With PBEsol, we obtain for a cadmium substitutional on aluminum (site 3 of 4) in Ti2TaAl9 [P-1] (on 1 of 18 sublattice sites) an electronic density of states near the Fermi level (within about 0.4 eV) of 0.406 states/eV per atom.
With PBEsol, we obtain for Ba2AsH [P4/nmm] a reciprocal of the direction-averaged inverse hole effective mass of 0.336 m_0.
With r2SCAN, we obtain for a zinc substitutional on lithium in LiSbS2 [R-3] (dopant: Zn, 8.33%) a calculated largest spacing between adjacent energy levels near the Fermi level of 1.332 eV and a calculated energy gap between occupied and unoccupied states of 0.000 eV.
With PET-OMat-S (machine-learned potential), we obtain for a zirconium substitutional on strontium (4-fold site) in Sr3Mg2 [P4/mbm] (on 1 of 18 sublattice sites) a substitution energy of 2.1 eV.
With HISS, we obtain for an indium substitutional on germanium in La4GeAs2 [I-42d] (on 1 of 4 sublattice sites) an electronic density of states near the Fermi level (within about 0.4 eV) of 0.659 states/eV per atom.
With HSE06, we obtain for a Cu2CdSiS3Se(010) slab [Cm] (7.7 Å thick) an average nearest-neighbor distance of 2.220 Å, a height difference between the highest and lowest nuclei in the film of 7.835 Å and a minimum atomic pair distance r_min of 2.059 Å.
With HSE06, we obtain for an Y3CuGa2Al3(10-10) slab [P-62m] (6.0 Å thick) a work function of 3.4 eV.
With r2SCAN, we obtain for a neutral Si vacancy in YNiCuSi2 [I-4m2] (25-atom cell) an electronic density of states near the Fermi level (within about 0.4 eV) of 0.458 states/eV per atom.
Calculations on a Pd4NiIn5(110) slab [P4/mmm] (9.0 Å thick) with PBEsol yield a work function of 4.6 eV.
With N12, we obtain for a RhAg8(001) slab [I4/mmm] (8.1 Å thick) (remark: doubtful) an electronic density of states near the Fermi level (within about 0.2 eV) of 0.326 states/eV per atom.
Calculations on MgMnIn4S8 [R3m] with HSE06 (remark: not the ground state) yield a calculated largest spacing between adjacent energy levels near the Fermi level of 1.043 eV, a calculated energy gap between occupied and unoccupied states of 1.043 eV and a highest spin moment of any atom of 4.547 Bohr magnetons.
Calculations on an antimony substitutional on arsenic (site 1 of 2) in Ga3P2As [R3] (on 1 of 4 sublattice sites) with PBEsol yield a calculated largest spacing between adjacent energy levels near the Fermi level of 0.751 eV and a calculated energy gap between occupied and unoccupied states of 0.751 eV.
With r2SCAN, we obtain for a molybdenum substitutional on aluminum in B20 PtAl (on 1 of 16 sublattice sites) a unit cell dimension a of 4.899 Å, a mean distance between the dopant and its 7 nearest neighbours of 2.689 Å and a volumetric strain based on volume per atom of 1.268 %.
Calculations on Sc5Te3 [P63/mcm] with PBEsol yield an electronic density of states near the Fermi level (within about 0.4 eV) of 0.854 states/eV per atom, a polycrystalline shear modulus in the Voigt-Reuss-Hill approximation of 32.14 GPa, a Young's modulus E in the Hill approximation of 84.66 GPa, a c11 of 130.3 GPa, a c12 of 70.30 GPa and a c13 of 34.52 GPa.
Calculations on a silver substitutional on gold (site 2 of 5) in Au14ZnIn [P4/mmm] (on 1 of 28 sublattice sites) with r2SCAN yield a substitution energy of -0.2 eV.
With vdW-DF-cx, we obtain for a neutral cobalt antisite on the silicon site in Y3CoAl3Si2 [P31m] (27-atom supercell) an electronic density of states near the Fermi level (within about 0.4 eV) of 0.455 states/eV per atom.
With r²SCAN+SOC, we obtain for an yttrium substitutional on rhodium in A15 Cr3Rh (dopant: Y, 25%) an electronic density of states near the Fermi level (within about 0.4 eV) of 1.129 states/eV per atom.
Calculations on a neutral B interstitial in AuAg4In7 [Amm2] (24-atom cell, from the pure elements) with r2SCAN yield a formation energy of 1.7 eV.
Calculations on a Sr2GeAsSb(100) slab [P-1] (13.5 Å thick) with PBEsol yield a valence band maximum below the vacuum level of 3.6 eV.
Calculations on a neutral Nb vacancy (site 2 of 3) in Nb5Mo3 [P4/mmm] (32-atom cell) with HSE06 yield an electronic density of states near the Fermi level (within about 0.4 eV) of 0.759 states/eV per atom.
Calculations on a manganese substitutional on tungsten in TaWMo3N5 [P3m1] (on 1 of 4 sublattice sites) with r2SCAN (remark: doubtful) yield a net spin magnetic moment per cell of 3.772 Bohr magnetons.
With HSE06, we obtain for a neutral missing selenium atom in a sheet of Ta2MoS5Se (36-atom supercell) an electronic density of states near the Fermi level (within about 0.4 eV) of 0.338 states/eV per atom.
Calculations on a niobium substitutional on aluminum in Co2AlSi2 [P-3m1] (on 1 of 6 sublattice sites) with r²SCAN+rVV10 yield an electronic density of states near the Fermi level (within about 0.4 eV) of 0.282 states/eV per atom.
Calculations on a slab model of the (010) surface of VRh5 (thickness ~11 Å, Pd replacing the outermost Rh atoms) with TM yield a calculated electronic band gap of 0.0 eV.